Computed values

Task: estimate the HSE06-D3(BJ)//r²SCAN+rVV10 result for the reaction Si-H* + EtOH → Si-OEt* + H2 (EtOH = ethanol) on Si(100)-(2×1), with one H on each dimer atom (1.18 nm² cell) (remark: not checked against measurements).
Answer: ΔEr for forming the adsorbed products from the non-interacting reactants -0.79 eV, ΔE_rxn (separated reactants → separated products) -0.71 eV and ΔE_des (gaseous product) 0.08 eV

Q: What does ωB97M-V//r²SCAN+rVV10 give for the reaction O-H* + Hf(NEtMe)4 → O-Hf(NEtMe)3* + HNEtMe (Hf(NEtMe)4 = tetrakis(ethylmethylamido)hafnium) on methylated amorphous SiO2 as a model for SiOCH, with 2.8 Si–CH3 nm⁻² and 1.4 OH nm⁻² (1.45 nm² cell) (remark: not checked against measurements; one patch of a glass that a learned potential made; the slab may have a lower form)?
A: The ΔEr for forming the adsorbed products from the non-interacting reactants is -2.63 eV, the ΔE_rxn (separated reactants → separated products) is -1.50 eV, the reaction energy between isolated reactants and isolated products, surface annealed is -1.64 eV and the ΔE_des (gaseous product) is 1.13 eV.

Task: estimate the rev-vdW-DF2 result for breakdown of Ti(NH)Cl already adsorbed on N/Ti-terminated TiN(100) into TiCl* and NH* (remark: this method puts whole depositions too far uphill).
Answer: reaction energy for separately adsorbed reactants and products 2.49 eV

Task: estimate the rev-vdW-DF2 result for decomposition of adsorbed CCO to adsorbed CO and adsorbed atomic carbon on the Ir(111) surface (remark: not checked against measurements).
Answer: reaction energy for separately adsorbed reactants and products -0.76 eV